Simulation summary

VMnRuPt [Pmmm] by r2SCAN -> electric field gradient (EFG) V<sub>zz</sub> at platinum nuclei 12.1 ×10²¹ V/m², η of the EFG at Pt 0.61
BaHgI<sub>4</sub> [I4<sub>1</sub>/amd] by r²SCAN+rVV10 -> electric field gradient (EFG) V<sub>zz</sub> at mercury nuclei -9.27 ×10²¹ V/m², η of the EFG at Hg 0.00
CeAu4Si2 [No. 65] by r2SCAN -> electric field gradient (EFG) V<sub>zz</sub> at silicon nuclei 1.36 ×10²¹ V/m²
Pd<sub>5</sub>Pt<sub>2</sub>Zn [Pbam] by r2SCAN -> electric field gradient (EFG) V<sub>zz</sub> at platinum nuclei 1.26 ×10²¹ V/m², η of the EFG at Pt 0.47
ThIr<sub>2</sub>Zn<sub>2</sub> [P4/mmm] by r2SCAN -> electric field gradient (EFG) V<sub>zz</sub> at iridium nuclei -27.6 ×10²¹ V/m², η of the EFG at Ir 0.00
Ba<sub>6</sub>InN [C2/m] by r²SCAN+rVV10 -> electric field gradient (EFG) V<sub>zz</sub> at indium nuclei -7.88 ×10²¹ V/m², η of the EFG at In 0.65, In quadrupolar coupling magnitude 147 MHz, highest-frequency In NQR line 23.7 MHz, electric field gradient (EFG) V<sub>zz</sub> at nitrogen nuclei -0.85 ×10²¹ V/m², η of the EFG at N 0.16
BaPdPtBi<sub>2</sub> [P2<sub>1</sub>/m] by r²SCAN+rVV10 -> electric field gradient (EFG) V<sub>zz</sub> at platinum nuclei -3.00 ×10²¹ V/m², η of the EFG at Pt 0.51
HgBe<sub>2</sub>In<sub>2</sub>I<sub>6</sub> [P-1] by r²SCAN+rVV10 -> electric field gradient (EFG) V<sub>zz</sub> at mercury nuclei -13.4 ×10²¹ V/m², η of the EFG at Hg 0.63, Hg quadrupolar coupling magnitude 125 MHz, highest-frequency Hg NQR line 66.5 MHz
BaAuGe [P-6m2] by r2SCAN -> electric field gradient (EFG) V<sub>zz</sub> at gold nuclei 29.7 ×10²¹ V/m², η of the EFG at Au 0.00
ScPtCu<sub>2</sub> [Pmmn] by r2SCAN -> electric field gradient (EFG) V<sub>zz</sub> at platinum nuclei 32.7 ×10²¹ V/m², η of the EFG at Pt 0.11
Mg<sub>3</sub>IrAl<sub>3</sub>Si<sub>2</sub> [P-62m] by r2SCAN -> electric field gradient (EFG) V<sub>zz</sub> at silicon nuclei -0.01 ×10²¹ V/m²
Ba<sub>3</sub>Pt<sub>2</sub>Zn<sub>4</sub> [C2/m] by r2SCAN -> electric field gradient (EFG) V<sub>zz</sub> at platinum nuclei 22.6 ×10²¹ V/m², η of the EFG at Pt 0.36
Pd<sub>6</sub>PtIn [C2/m] by r2SCAN -> electric field gradient (EFG) V<sub>zz</sub> at platinum nuclei -7.17 ×10²¹ V/m², η of the EFG at Pt 0.40
La<sub>4</sub>Au<sub>2</sub>O<sub>9</sub> [Pbcn] by r2SCAN -> electric field gradient (EFG) V<sub>zz</sub> at gold nuclei 12.0 ×10²¹ V/m², η of the EFG at Au 0.27, Au quadrupolar coupling magnitude 159 MHz, highest-frequency Au NQR line 80.3 MHz
Cs<sub>2</sub>CuHgCl<sub>6</sub> [I4/mmm] by r²SCAN+U+rVV10 -> electric field gradient (EFG) V<sub>zz</sub> at mercury nuclei -42.1 ×10²¹ V/m², η of the EFG at Hg 0.00, Hg quadrupolar coupling magnitude 394 MHz, highest-frequency Hg NQR line 197 MHz
Ba<sub>7</sub>Au<sub>4</sub>Zn [Cm] by r2SCAN -> electric field gradient (EFG) V<sub>zz</sub> at zinc nuclei -2.32 ×10²¹ V/m², η of the EFG at Zn 0.74, Zn quadrupolar coupling magnitude 6.84 MHz, highest-frequency Zn NQR line 1.89 MHz